Computed values

## Re2MnB2 [P4/mbm], nonmagnetic calculation
r2SCAN results
energy of formation: -0.11 eV/atom

## Hg5Ga2Br8 [P-1]
r2SCAN+rVV10 results
energy of formation: -0.64 eV/atom